Simulation summary

Within DFT-r2SCAN, the V<sub>O</sub>–V<sub>O</sub> complex in wurtzite beryllium oxide (space group P6<sub>3</sub>mc) (charge -2) (remark: such values missed their lab check, which had only other elements; functionals differ on Be's initial-state shifts) is found to have an initial-state Be 1s core-level binding energy shift relative to the pristine crystal for an atom 0.9 Å from the defect center of -2.36 eV, an initial-state Be 1s core-level binding energy shift relative to the pristine crystal for an atom 1.2 Å from the defect center of -2.13 eV, a Be 1s ΔBE (initial state, defective minus perfect crystal, 2-atom average at 2.0 Å from the defect center) of -0.75 eV, a Be 1s ΔBE (initial state, defective minus perfect crystal, 2-atom average at 2.6 Å from the defect center) of -1.01 eV, an initial-state Be 1s core-level binding energy shift relative to the pristine crystal for an atom 2.8 Å from the defect center of -1.73 eV and an initial-state Be 1s core-level binding energy shift relative to the pristine crystal for an atom 3.3 Å from the defect center of -1.79 eV.